Calculated properties

Calculations on Al$_2$InAs$_3$ [No. 8] (ordered, space group Cm) with MACE-MPA-0+D3(BJ) (machine-learned potential) yield a bulk elastic modulus of 76 GPa.
With HSE06+D3, we obtain for PbH$_3$Br [No. 36] a theoretical direct band gap of 4.423 eV and a harmonic average of the effective mass of holes over crystal directions of 1.241 m_0.
With HSE06, we obtain for Ni$_3$Fe$_4$Pt [No. 5] a DOS within ~0.2 eV of E$_F$ of 0.311 states/eV per atom, a DOS spin polarization near E$_F$ of -38.88 % and a highest spin magnetic moment among all atomic sites of 3.308 μ_B.
Calculations on L12 Rh$_3$Ti (strained +1.8% in shear between [110] and [001]) with r2SCAN yield a DOS within ~0.2 eV of E$_F$ of 0.866 states/eV per atom, a mean carrier speed at the Fermi energy of 4.228 10⁵ m/s, an E(ε) − E(0) of 2.512 meV per atom and a shear stress of 3.212 GPa.